Calculated properties

crystal	space group	case	theory	remark	result
monoclinic HfO2	P21/c	N on O's site next to Ti on Hf's site, charge +2, spin 1/2, on the O site with 3 Hf at a mean 2.08 Å, about C1 symmetry, nucleus: Ti with 6 O at 1.92 to 2.26 Å and 1 N at 2.01 Å, part of the defect, 2.01 Å from the atom with the most spin	DD-PBE0 on HSE06 geometries	-	net unpaired spin inside the atomic Voronoi polyhedron -0.035 electrons
4H-SiC	-	Au_i, 4H polytype, charge +2, spin 1/2, about Cs symmetry, nucleus: C with 3 Si at 1.82 to 1.83 Å and 1 Au at 2.04 Å, 3.63 Å from the atom with the most spin	r2SCAN on HSE06 geometries	-	net unpaired spin inside the atomic Voronoi polyhedron 0.094 electrons
monoclinic ZrO2	P21/c	Sc on Zr's site next to Ta on Zr's site, charge +1, spin 1/2, about C1 symmetry, nucleus: Ta with 7 O at 1.94 to 2.22 Å, part of the defect, 4.83 Å from the atom with the most spin	PBEsol on HSE06 geometries	-	net unpaired spin inside the atomic Voronoi polyhedron -0.001 electrons
diamond cubic Si	Fd-3m	Ca_i, charge 0, spin 1, about C3v symmetry, nucleus: Si with 4 Si at 2.31 to 2.49 Å and 1 Ca at 2.56 Å, 2.56 Å from the atom with the most spin, mean of 3 alike	r2SCAN on HSE06 geometries	probably depends on the cell's size	net unpaired spin inside the atomic Voronoi polyhedron 0.029 electrons
A-type La2O3	-	Y_La, charge -1, spin 1/2, about Cs symmetry, nucleus: Y with 7 O at 2.22 to 2.95 Å, part of the defect, 5.22 Å from the atom with the most spin	r2SCAN on HSE06 geometries	the defect's images may have set the spin's place	net unpaired spin inside the atomic Voronoi polyhedron 0.058 electrons
ordered Hf0.5Zr0.5O2	Pc	Fe_Hf, polar orthorhombic phase, Hf and Zr in alternate (001) planes, charge +1, spin 5/2, about C1 symmetry, nucleus: Zr with 7 O at 2.03 to 2.25 Å, 3.31 Å from the atom with the most spin	hybrid DFT (HSE06)	a lower, rearranged state exists	net unpaired spin inside the atomic Voronoi polyhedron 0.003 electrons; integrated s spin density inside the atomic PAW sphere 0.002 electrons; Np↑ − Np↓ in the atom's PAW sphere 0.001 electrons; d-orbital spin population in the atom's PAW sphere 0.001 electrons